We ran ωB97M-V//ωB97X-D3(BJ) on gaseous HfH3⁻ (singlet, anion of: hafnium trihydride) (remark: a ground state's spin is unsure) and found that its singlet–triplet splitting ΔE_ST (triplet minus singlet, no ZPE) is 0.06 eV.
We ran ωB97M-V//ωB97X-D3(BJ) on gaseous Mo(NtBu)2Cl⁻ (singlet, anion of: bis(tert-butylimido)chloromolybdenum) and found that its singlet–triplet splitting ΔE_ST (triplet minus singlet, no ZPE) is 0.25 eV.
When gaseous Pd(OH)⁻ (singlet, anion of: hydroxopalladium) is calculated with PBE0-D3(BJ)//ωB97X-D3(BJ), the singlet–triplet splitting ΔE_ST (triplet minus singlet, no ZPE) is 0.37 eV.
When gaseous OsOF⁺ (singlet, cation of: fluorooxoosmium) is calculated with B2GP-PLYP-D3(BJ)//ωB97X-D3(BJ) (remark: a ground state's spin is unsure), the singlet–triplet splitting ΔE_ST (triplet minus singlet, no ZPE) is 0.19 eV.
When gaseous C6F5⁺ (singlet, cation of: pentafluorophenyl radical) is calculated with PBE0-D3(BJ)//ωB97X-D3(BJ) (remark: a ground state's spin is unsure), the singlet–triplet splitting ΔE_ST (triplet minus singlet, no ZPE) is 0.02 eV.
We ran PBE0-D3(BJ)//ωB97X-D3(BJ) on gaseous ScH2⁻ (singlet, anion of: scandium dihydride) and found that its singlet–triplet splitting ΔE_ST (triplet minus singlet, no ZPE) is 0.14 eV.
We ran PBE0-D3(BJ)//ωB97X-D3(BJ) on gaseous SbFCl⁻ (singlet, anion of: chlorofluoroantimony) (remark: a ground state's spin is unsure) and found that its singlet–triplet splitting ΔE_ST (triplet minus singlet, no ZPE) is 0.02 eV.
When gaseous PFCl⁻ (singlet, anion of: chlorofluorophosphorus) is calculated with r2SCAN-D4//ωB97X-D3(BJ), the singlet–triplet splitting ΔE_ST (triplet minus singlet, no ZPE) is 0.22 eV.